Calculated properties

Calculations on Au1 Cu1 Sn1 (I4/mmm) with DFT-PBEsol yield an atomic volume of 18 A^3/atom.
With DFT-PBE, we obtain for O6 Pb1 Sn1 Ti2 (P4/mmm) (under 6 GPa) an atomic volume of 12 A^3/atom.
With DFT-PBEsol, we obtain for Ge4 Mn1 Ta1 (C2/m) (uniaxially strained by +2.4% along [010]) an atomic volume of 15 A^3/atom.
Calculations on ordered Sn0.125Si0.875C (Pm) with PET-MAD-S 1.6 (machine-learned potential) yield an atomic volume of 11 A^3/atom.
With EAM (force field), we obtain for Ag1 Al1 Cu2 (P3m1) an atomic volume of 15 A^3/atom.
With MACE-MPA-0 (machine-learned potential), we obtain for ordered Cd0.5Hg0.5S (P-4m2) an atomic volume of 27 A^3/atom.
With vdW-DF-C09, we obtain for Cs1 K1 Mg1 Se2 (P-4m2) an atomic volume of 34 A^3/atom.
With MEAM (force field), we obtain for C14 Laves phase NbFe2 (P63/mmc) an atomic volume of 14 A^3/atom.